Simulation summary

| Compound | Space group | System | Theory | Remark | E_vac − E_CBM [eV] | observed |
|---|---|---|---|---|---|---|
| MgSiN2 (magnesium silicon nitride) | #160 | (11-20)-oriented surface, 4.6 Å slab | GGA-PBE | - | 3.8 | - |
| Sr4Bi2O | #139 | (100)-oriented surface, 10.1 Å slab | GGA-PBEsol | - | 1.8 | - |
| SnSSe | - | nanosheet | r²SCAN | doubtful | 5.4 | - |
| AgAsO2 | #5 | (001)-oriented surface, 6.3 Å slab | WC | - | 2.9 | - |
| Sb2Te3 (antimony tritelluride) | #166 | nanosheet, 2 monolayers | PBE+D3(BJ) | - | 4.2 | - |
| zincblende tin carbide | - | (110)-oriented surface, 9.0 Å thick hydrogen-passivated film | LDA | - | 3.0 | - |
| ordered In0.5Al0.5N | #156 | (11-20)-oriented surface, 10.0 Å slab | r²SCAN | - | 4.1 | - |
| GeSb2Se2Te2 | #160 | nanosheet, 2 monolayers | rev-vdW-DF2 | doubtful | 4.8 | - |
| Zn2GeO4 (zinc germanate) | #122 | (110)-oriented surface, 10.1 Å slab | HSE06@PBE | - | 5.8 | - |
| Sb3InGa2Se6Te3 | - | nanosheet | HSE | doubtful | 4.1 | - |
| AgAlCl4 (silver tetrachloroaluminate) | #12 | nanosheet, 3 monolayers | HSE06@PBE | - | 3.1 | - |
| chalcopyrite CuGaSe2 | I-42d | (110) surface, 5.9 Å film | GGA-PBE | - | 4.7 | CuGaSe2 (I-42d): electron affinity 4 eV |
| NbCoPb | #216 | (110)-oriented surface, 10.6 Å slab | GGA-PBEsol | - | 4.3 | - |
| AgO4I | #121 | (100)-oriented surface, 13.0 Å slab | GGA-PBEsol | - | 6.6 | - |
| InS (indium monosulfide) | - | nanosheet | RPBE | - | 4.1 | - |
| rutile germanium oxide | - | (100)-oriented surface, 8.9 Å slab | GGA-PBEsol | - | 6.2 | - |
| Sb2S3 | R-3m | sheet, 1 layer | optB88-vdW | - | 5.3 | - |
| zincblende aluminum nitride | - | (110)-oriented surface, 9.3 Å slab | HSE06@PBE | - | 2.7 | AlN (P63mc): electron affinity 1.9 eV |
| Sn3Se5S | - | nanosheet | PBE+D3(BJ) | doubtful | 4.9 | - |
| ordered Sc0.75Al0.25N | #12 | (010)-oriented surface, 7.7 Å slab | GGA-PBEsol | - | 2.9 | - |
| Bi3SbTe6 | Pm | sheet, 1 layer | PBE+D3(BJ) | - | 4.3 | - |
| GeSb2S2Te2 | #160 | nanosheet, layer number N = 1 | TPSS | doubtful | 5.9 | - |
| Mg2Zn2S3Se | #156 | (11-20)-oriented surface, 7.9 Å slab | GGA-PBEsol | - | 3.4 | - |
| R8 silicon | - | (11-20)-oriented surface, 16.4 Å thick hydrogen-passivated film | HSE | - | 3.9 | - |